Q: What does r2SCAN give for ScMg2TiCu4 (space group P4/mmm, #123)?
A: The perceptual lightness L* is 75, the CIE 1976 a* coordinate is 1, the CIE b* is 5 and the CIE 1976 a,b chroma is 5.

Task: estimate the r2SCAN result for Sc4Ir3Ag (space group R-3m, #166).
Answer: imaginary part of the interband dielectric function at 3 eV 7.9 and imaginary part of the interband dielectric function at 5 eV 12